Computed values

Crystal, Case, Method, Remark, Thermochemical threshold energy at 0 K [eV]
gas-phase dissociative ionization e⁻ + Hacac → CH3C(OH)CHCO⁺ + CH3 + 2 e⁻, parent molecule: acetylacetone (enol), CCSD(T)//ωB97X-D3(BJ), -, 10.05
gas-phase dissociative ionization e⁻ + SiH2(NEt2) → SiH(NEt2) + H⁺ + 2 e⁻, -, B2GP-PLYP-D3(BJ)//ωB97X-D3(BJ), not checked against measurements, 15.70
"e + WF3Cl2 → Cl + WF3Cl+ + 2e (dissociative ionization, gas phase)", -, B2GP-PLYP-D3(BJ)//ωB97X-D3(BJ), not checked against measurements, 11.92
gas-phase dissociative ionization e⁻ + AuMe(PH3) → AuMe⁺ + PH3 + 2 e⁻, -, r2SCAN-D4//ωB97X-D3(BJ), not checked against measurements, 10.99
gas-phase dissociative electron attachment e⁻ + TeCl(NEtMe) → TeCl⁻ + NEtMe, -, PBE0-D3(BJ)//ωB97X-D3(BJ), not checked against measurements, -0.37
gas-phase dissociative ionization e⁻ + OMCTS → C7H21O4Si4 (SMILES C[Si]1O[Si](C)(C)O[Si](C)(C)O[Si](C)(C)O1) + CH3⁺ + 2 e⁻, parent molecule: octamethylcyclotetrasiloxane, ωB97M-V//ωB97X-D3(BJ), not checked against measurements, 13.93
gas-phase ion-pair formation e⁻ + Si(nBu)Cl2 → SiCl2⁻ + nBu⁺ (rearranged) + e⁻, -, B2GP-PLYP-D3(BJ)//ωB97X-D3(BJ), not checked against measurements, 7.83
dissociative electron capture by gaseous CoCl2(OH2) to give CoCl(OH2) + Cl⁻, -, PBE0-D3(BJ)//ωB97X-D3(BJ), not checked against measurements, 0.32
InH2(PH3)⁻ + H dissociation channel of electron attachment to an isolated InH3(PH3) molecule, -, CCSD(T)//ωB97X-D3(BJ), not checked against measurements, 1.86
electron-impact ion-pair formation from gas-phase SnCl3(NSi2H6) yielding SnCl3⁻ and rearranged NSi2H6⁺, -, PBE0-D3(BJ)//ωB97X-D3(BJ), not checked against measurements, 5.04
electron-induced loss of a singly charged hydrogen cation from gas-phase IrH2F2 leaving neutral IrHF2 and 2 free electrons, -, ωB97M-V//ωB97X-D3(BJ), not checked against measurements, 15.99
electron-induced loss of a singly charged chlorine cation from gas-phase FeCl(CO)2 leaving neutral Fe(CO)2 and 2 free electrons, -, CCSD(T)//ωB97X-D3(BJ), not checked against measurements; a ground state's spin is unsure; spin-contaminated, 16.90
gas-phase dissociative ionization e⁻ + SnH3(NHMe) → SnH2(NHMe) + H⁺ + 2 e⁻, -, B2GP-PLYP-D3(BJ)//ωB97X-D3(BJ), not checked against measurements, 16.53
CF⁻ + F dissociation channel of electron attachment to an isolated CF2 molecule, -, ωB97M-V//ωB97X-D3(BJ), not checked against measurements, 4.92
gas-phase dissociative electron attachment e⁻ + GeCl3(StBu) → GeCl3 + StBu⁻, -, PBE0-D3(BJ)//ωB97X-D3(BJ), not checked against measurements, 1.10
the gas-phase dissociative ionization e⁻ + ZnMe(hmds) → ZnMe⁺ + hmds + 2 e⁻, hmds: bis(trimethylsilyl)amido, B2GP-PLYP-D3(BJ)//ωB97X-D3(BJ), not checked against measurements, 11.41